Compound, Symmetry, Case, Theory, Result, lab value
YCuSi, P4/nmm, at 6 GPa, LDA (VWN), DOS near E_F (about ±0.2 eV) 0.400 states/eV per atom, -
CaZrTi2O7, C2, -, revTPSS, formation energy from the elements -3.13 eV atom⁻¹, "CaZrTi2O7 (zirconolite, C2/c): formation enthalpy -3713.8 kJ/mol (298.15 K, oxide melt solution calorimetry)"
trigonal Cu1 I1 O6 Sr1, P-31m, -, PBEsol, volume per atom 14.2 A^3/atom, -
La4In3, R-3, -, PET-MAD-S 1.6 (machine-learned potential), elastic constant C11 52.80 GPa; elastic constant C12 41.67 GPa; elastic constant C13 31.90 GPa; elastic constant C33 62.18 GPa; elastic constant C44 -4.86 GPa, -
monoclinic Co1 Ru5 Sn6, C2/m, "biaxial ε_∥ = +1.2%, (001) plane", r²SCAN, DOS near E_F (about ±0.4 eV) 0.638 states/eV per atom; electron spin polarization in an energy window around E_F -34.89 %; maximum atom-resolved spin moment 1.927 μ_B, -
tetragonal Ca5 Pt2 Sn1, I4/mcm, using the Sr5Pt2Sn cell parameters, r²SCAN, mean NN distance 3.086 Å; average distance from the Ca site to the atoms in its nearest-neighbour shell 3.346 Å, -
Rb2CdGeSe4, I-4, -, rVV10, calculated minimum direct band gap 1.406 eV, -
In2Al4N5Sb, P3m1, -, PBEsol, calculated E_gap 0.00 eV, -
rhombohedral C2 Mo2 N3 Ti3, R3m, pressure: 5 GPa, r²SCAN, volume per atom 9.7 A^3/atom, -
tetragonal tantalum digermanide, I4/mmm, -, r²SCAN, crystallographic density D_x 11.22 g/cc; mean NN distance 2.761 Å; lattice parameter along the a axis 3.378 Å; c 8.459 Å; shortest Ta–X distance (X any atom) 2.761 Å, "TaGe2 (CrSi2 type, P6222): density 11.392 g/cm³ (X-ray density)"
InBiSe2, C2/m, -, PET-MAD-S 1.6 (machine-learned potential), volume per atom 30.7 A^3/atom, -
trigonal Al1 Sn1 V6, P3, -, r²SCAN+D3(BJ)-ATM, DOS near E_F (about ±0.4 eV) 1.192 states/eV per atom; relative energy E_rel (reference: Pm-3 ordering) -22.30 meV atom⁻¹, -
monoclinic As2 Sb1 Sc4 Se1, P2/m, "biaxial ε_∥ = +3.6%, (001) plane", mBEEF, DOS near E_F (about ±0.2 eV) 0.310 states/eV per atom, -
orthorhombic In4 S3 Si1, Cmmm, -, HISS+SOC, DOS near E_F (about ±0.4 eV) 0.245 states/eV per atom, -
triclinic C12H10Cl2ZnN2O4, P-1, "ε_[100] = -3%, uniaxial", rVV10, volume per atom 10.2 A^3/atom, -
tetragonal Ag1 Cu1 F2 Pb2 S2, P-4m2, -, r²SCAN, calculated E_gap 1.47 eV, -